DFT results

According to rev-vdW-DF2, CH₂CNC* dissociation into CH₂C* and CN* on Co(0001) (remark: not checked against measurements) has a reaction energy relative to isolated adsorbed species, without coadsorbate interactions of -0.82 eV.

At the RPBE//r²SCAN+rVV10 level, the ligand transfer O* + SF4 → O-SF3* + F*, which hands F to a top Ga atom (originally bonded to 3 O) on pristine β-Ga₂O₃(010) (1.37 nm² supercell) (remark: not checked against measurements; the surface is metastable, as it has a lower form) shows an energy of reaction, separated reactants to product of -1.07 eV.

At the r²SCAN+rVV10 level, the reaction Ti(NMe2)4 → TiC8H24N4(H)* (in which the surface's O-H bond parts, with what it took from the surface in brackets; Ti(NMe2)4 = tetrakis(dimethylamido)titanium) on amorphous Al2O3 with 7.2 OH per nm² (1.11 nm² cell) (remark: not checked against measurements; one patch of a glass that a learned potential made; the slab has a lower form) shows a reaction energy to the adsorbed products, relative to the separated reactants of -2.14 eV.

At the r²SCAN+rVV10//rev-vdW-DF2 level, the reaction Ti(N(CH3)2)(NH2)* → Ti(N(CH3)2)(NH)* + H* on N/Ti-terminated TiN(100) (remark: this method puts whole depositions too far uphill) shows a reaction energy relative to isolated adsorbed species, without coadsorbate interactions of 0.59 eV.

At the r²SCAN+rVV10 level, the reaction O-H* + Ru(tmm)(CO)3 → O-Ru(CO)3(tmm·H)* (Ru(tmm)(CO)3 = tricarbonyl(trimethylenemethane)ruthenium) at a full inhibitor layer of trimethoxy(propyl)silane (bound by Si(nPr)(OMe)3 + H* → SiC5H13O2* + CH4O; 2.8 per nm²), less one molecule per cell, on amorphous SiO₂ film surface with an areal OH density of 4.1/nm² (surface cell area 1.45 nm²) (remark: not checked against measurements; one patch of a glass that a learned potential made; the slab has a lower form) shows a reaction energy to the adsorbed products, relative to the separated reactants of -0.36 eV.

According to optB88-vdW//rev-vdW-DF2, the reaction Al(C2H5)3F* → Al(C2H5)2F* + C2H5* on Al/Ir-terminated IrAl(110) (remark: this method puts whole depositions too far uphill; a bond is so stretched that an adsorbate may be little more than its pieces) has a reaction energy relative to isolated adsorbed species, without coadsorbate interactions of -0.82 eV.

According to rev-vdW-DF2//r²SCAN+rVV10, the reaction SiH2Cl* → SiH2* + Cl* (decomposition of an adsorbed fragment; the group's Cl moves to a surface Si atom that is two bonds from its site, and its Si atom bonds to a surface Si atom that is bonded to its site) at neighbouring atoms of two dimers in one row (Si-SiH2Cl and Si-Cl) on clean Si(001)-(2×1) apart from the reaction site (2.36 nm² supercell) (remark: not checked against measurements; its electronic state is in doubt) has a Δ_rE of -0.61 eV.

According to ωB97M-V//r²SCAN+rVV10, the reaction O-[C4H12NSi]* + Hf(NMe2)4 → O-Hf(NMe2)3* + [C4H12NSi]NMe2 (Hf(NMe2)4 = tetrakis(dimethylamido)hafnium) at a full inhibitor layer of bis(dimethylamino)dimethylsilane (bound by SiMe2(NMe2)2 + H* → SiC4H12N* + C2H7N; 3.1 per nm²), less one molecule per cell, on amorphous Ta₂O₅ film surface with an areal OH density of 4.7/nm² (surface cell area 1.27 nm²) (remark: not checked against measurements; one patch of a glass that a learned potential made; other bonds change too; the slab has a lower form) has a reaction energy to the adsorbed products, relative to the separated reactants of -0.33 eV and a ΔE_rxn (separated reactants → separated products) of -0.48 eV.

According to rev-vdW-DF2, Ru(PF₃)* dissociation into Ru* and PF₃* on P-precovered Ru(0001) (5.9 P/nm²) (supercell area of 1.02 nm²) (remark: this method puts whole depositions too far uphill; the surface itself rearranges; an adsorbed state may be short-lived) has a reaction energy relative to isolated adsorbed species, without coadsorbate interactions of 0.23 eV.

According to RPBE//rev-vdW-DF2, the reaction SiF* + H* → HF* + Si* on Si-terminated hexagonal MoSi2(10-11) (remark: not checked against measurements) has a reaction energy relative to isolated adsorbed species, without coadsorbate interactions of 1.34 eV.

At the rev-vdW-DF2//r²SCAN+rVV10 level, the reaction O-H* + Ru(EtCp)2 → O-Ru(EtCp)* + EtCpH (Ru(EtCp)2 = bis(ethylcyclopentadienyl)ruthenium) at a full inhibitor layer of butanethiol (bound by BuSH + OH* → C4H9S* + H2O; 3.3 per nm²), less one molecule per cell, on amorphous HfO₂ film surface with an areal OH density of 6.7/nm² (surface cell area 1.19 nm²) (remark: not checked against measurements; one patch of a glass that a learned potential made) shows a reaction energy to the adsorbed products, relative to the separated reactants of 0.35 eV and a ΔE_rxn (separated reactants → separated products) of 2.02 eV.

According to r²SCAN+rVV10, the reaction H* + H* → H2(g) (recombinative desorption) at the two atoms of one dimer (Si-H and Si-H) on otherwise clean Si(001)-(2×1) with one C substituent in the nearest equivalent top site unbonded to the site (2.36 nm² supercell) (remark: not checked against measurements) has a reaction energy ΔE_r to the isolated products of 2.13 eV, a surface reaction energy excluding product desorption of 2.07 eV and a desorption energy of the volatile product of 0.06 eV.

According to rev-vdW-DF2//r²SCAN+rVV10, the reaction HfCp2Me2 → Hf(C5H5)2Me* + Me* (HfCp2Me2 = bis(cyclopentadienyl)dimethylhafnium) at a full inhibitor layer of butanal (bound by butanal → C4H7O* + ½ H2; 4.0 per nm²) on clean W(110) (surface cell area 1.48 nm²) (remark: not checked against measurements; a product has no bond to the surface, and might desorb; other bonds change too; the inhibitors move aside, over an unknown barrier) has a reaction energy to the adsorbed products, relative to the separated reactants of -1.55 eV.

According to optB88-vdW//rev-vdW-DF2, the reaction SiH3Cl* → SiH3* + Cl* on Ni/Si-terminated NiSi(010) (axes b < a < c) (remark: not checked against measurements; a pose with a barely broken bond is lower) has a reaction energy relative to isolated adsorbed species, without coadsorbate interactions of -0.55 eV.

At the r²SCAN+rVV10//rev-vdW-DF2 level, the reaction SiHCH3* → CH3* + SiH* on Si-terminated ZrSi2(021) (axes c < a < b) (remark: not checked against measurements) shows a reaction energy relative to isolated adsorbed species, without coadsorbate interactions of -0.50 eV.

At the RPBE//rev-vdW-DF2 level, the decomposition of the HF adsorbate to F and H adatoms on iridium (211) (remark: not checked against measurements) shows a reaction energy relative to isolated adsorbed species, without coadsorbate interactions of -0.73 eV.

At the optB88-vdW//r²SCAN+rVV10 level, the reaction B2H6 → B2H5* + H* on Si₀.₅Ge₀.₅(100)-p(2×2) (bare surface, buckled dimers) (surface cell area 1.22 nm²) (remark: not checked against measurements; one random arrangement of the alloy; other bonds change too) shows a reaction energy to the adsorbed products, relative to the separated reactants of -1.13 eV.

At the rev-vdW-DF2 level, SiCl₃CH₂CHCH₂* → CH₂CHCH₂* + SiCl₃* over the Si-terminated (011) facet of RhSi (MnP-type structure, b < a < c) (remark: not checked against measurements) shows a reaction energy relative to isolated adsorbed species, without coadsorbate interactions of -0.79 eV.

According to HSE06-D3(BJ)//r²SCAN+rVV10, the reaction BuSH → SBu* + H* (by S-H scission; BuSH = butanethiol) on hydroxylated hexagonal La2O3(0001), with 10.0 OH per nm² (1.20 nm² cell) (remark: not checked against measurements; the slab has a lower form; the surface has many forms, and lower ones may exist) has a reaction energy to the adsorbed products, relative to the separated reactants of -1.55 eV.

According to RPBE//r²SCAN+rVV10, the reaction N-H* + N-AlMeCl* → (N)2AlCl* + CH4 (later ligand exchange; following N-H* + AlMe2Cl → N-AlMeCl* + CH4; the grafted Al is bonded to one N and one NH2 of the surface) on AlN(101̄0) with full NH₂ coverage of the surface Al sites and full H coverage of the surface N sites (one per site) (0.93 nm² supercell) (remark: not checked against measurements; may be largely strain) has a reaction energy ΔE_r to the isolated products of -0.06 eV, a surface reaction energy excluding product desorption of 0.04 eV and a desorption energy of the volatile product of -0.10 eV.

According to rev-vdW-DF2, *PF₂ → *PF + *F on Mo₃Si(110) (Si-terminated) (remark: not checked against measurements) has a reaction energy relative to isolated adsorbed species, without coadsorbate interactions of -0.63 eV.

At the optB88-vdW//rev-vdW-DF2 level, SiH₂N(CH₃)₂* dissociation to N(CH₃)₂* + SiH₂* on TaSi₂(101̄2)-Si (remark: not checked against measurements) shows a reaction energy relative to isolated adsorbed species, without coadsorbate interactions of -0.01 eV.

According to r²SCAN on r²SCAN+rVV10 geometries, the reaction Si-N + H2O → Si-OH + H-N of one molecule with one Si-N bond in amorphous hydrogenated silicon carbonitride (a-SiCN:H) containing 39 at.% hydrogen (Si₃₆N₂₂C₂₈H₅₄ model) (at one 1.79 Å bond selected for low product energy, attacked Si coordinated by 4 N, leaving N by 3 Si, Si–N–Si angles of 112° and 127° to the breaking bond) (remark: the same calculation in r2SCAN+rVV10 missed its lab check on reaction energies; the glass is a bond-switching model) has a reaction energy relative to the gas-phase molecule and the pristine glass (negative = exothermic) of -1.59 eV.

At the RPBE//rev-vdW-DF2 level, the reaction SiF2* → SiF* + F* on Si-terminated CoSi2(111) (remark: not checked against measurements) shows a reaction energy relative to isolated adsorbed species, without coadsorbate interactions of 0.13 eV.

According to r²SCAN+rVV10//rev-vdW-DF2, the reaction Mo(CH2CHCH2)Cp(CO)* → MoCp(CO)* + CH2CHCH2* on Mo(111) (remark: this method puts whole depositions too far uphill) has a reaction energy relative to isolated adsorbed species, without coadsorbate interactions of -0.23 eV.

According to optB88-vdW//rev-vdW-DF2, AlCl₃* → AlCl₂* + Cl* on Cu(111) (remark: this method puts whole depositions too far uphill) has a reaction energy relative to isolated adsorbed species, without coadsorbate interactions of 0.19 eV.

At the r²SCAN+rVV10 level, the reaction Zn-O + H2O → Zn-OH + H-O of one molecule with one Zn-O bond in Zn₂SiO₄ with an amorphous structure (minimum encountered when sampling such bonds) (remark: this method missed its lab check on reaction energies; a learned potential made the glass; the search is unsure in glasses with a metal; includes a settling of the glass itself) shows a reaction energy relative to the gas-phase molecule and the pristine glass (negative = exothermic) of -1.61 eV.

According to RPBE//rev-vdW-DF2, Al(C₂H₅)₂* dissociation into Al(C₂H₅)* and C₂H₅* on the Al/Co-terminated CoAl(110) surface (remark: this method puts whole depositions too far uphill) has a reaction energy relative to isolated adsorbed species, without coadsorbate interactions of -0.45 eV.

According to optB88-vdW//rev-vdW-DF2, the reaction SiBr* → Br* + Si* on Si-terminated HfSi(210) (axes b < c < a) (remark: not checked against measurements) has a reaction energy relative to isolated adsorbed species, without coadsorbate interactions of -0.40 eV.

At the PBE0-D3(BJ) on r²SCAN+rVV10 geometries level, the reaction Si-H + HF → Si-F + H2 of one molecule with one Si-H bond in a-Si:H supercell of composition H₁₂Si₁₀₈ (hydrogen atomic fraction 10%) (cleaving one typical 1.5 Å bond, attacked Si center with r_Si–H = 1.50 Å and r_Si–Si = 2.30/2.30/2.36 Å, leaving H coordinated by 1 Si) (remark: the same calculation in r2SCAN+rVV10 missed its lab check on reaction energies; a learned potential made the glass; some cells of the glass have a lower form) shows an E_products − E_reactants (free molecule and empty glass as reactants, byproduct removed to the gas phase) of -0.79 eV.

At the optB88-vdW//rev-vdW-DF2 level, HCOOH* + Cl* -> HCOO* + HCl* on Rh (111) (remark: not checked against measurements) shows a reaction energy relative to isolated adsorbed species, without coadsorbate interactions of 0.82 eV.

According to RPBE//rev-vdW-DF2, *AlBrI₂ → *AlBrI + *I on Al₃Ti(110) (Al-terminated) (remark: this method puts whole depositions too far uphill) has a reaction energy relative to isolated adsorbed species, without coadsorbate interactions of -0.12 eV.